At the the study of a defect (r2SCAN, against HSE06's band edges, with one trapped carrier's self-interaction removed) level, a beryllium atom occupying an aluminum lattice site (Be$_\text{Al}$) in orthorhombic potassium aluminate shows a defect's formation energy in mid-gap, under the growth that favours it of 0.31 eV.
According to the study of a defect (r2SCAN+rVV10, against HSE06's band edges), a zinc interstitial defect (Zn$_\text{i}$) in HgCdTe$_{2}$ in P-4m2 has a defect's formation energy in mid-gap, under the growth that favours it of 1.00 eV and an interstitial's formation energy in mid-gap, from its element of 0.25 eV.
According to the study of a defect (r2SCAN, against HSE06's band edges), a platinum interstitial defect (Pt$_\text{i}$) in alpha-copper indium diselenide has a defect's formation energy in mid-gap, under the growth that favours it of 1.79 eV and an interstitial's formation energy in mid-gap, from its element of 1.51 eV.
According to the study of a defect (r2SCAN, against HSE06's band edges), a lithium interstitial defect (Li$_\text{i}$) in 10H-silicon carbide in P3m1 has a defect's formation energy in mid-gap, under the growth that favours it of 1.27 eV and an interstitial's formation energy in mid-gap, from its element of 1.10 eV.
According to the study of a defect (r2SCAN+rVV10, against HSE06's band edges), a phosphorus atom occupying a sulfur lattice site (P$_\text{S}$) in Ge$_{2}$SeS in Pmc2$_{1}$ has a defect's formation energy in mid-gap, under the growth that favours it of 0.56 eV.
According to the study of a defect (r2SCAN, against HSE06's band edges), a lithium atom occupying a nickel lattice site (Li$_\text{Ni}$) in NiSi$_{64}$ in R-3m has a defect's formation energy in mid-gap, under the growth that favours it of -0.91 eV.
At the the study of a defect (r2SCAN+rVV10, against HSE06's band edges, with one trapped carrier's self-interaction removed) level, a phosphorus atom occupying a sulfur lattice site (P$_\text{S}$) in RbScS$_{2}$ in R-3m shows a defect's formation energy in mid-gap, under the growth that favours it of 1.28 eV.
According to the study of a defect (r2SCAN+rVV10, against HSE06's band edges), a copper atom occupying a zinc lattice site (Cu$_\text{Zn}$) in zinc telluride (ZnTe) in P6$_{4}$22 has a defect's formation energy in mid-gap, under the growth that favours it of -0.03 eV.